compound & space group & system & functional & VBM depth below vacuum [eV] \\
\hline
aluminum(III) oxide (Al2O3) & Pnnm & (010) surface, 19.4 Å film & PBE+D3(BJ) & 7.39 \\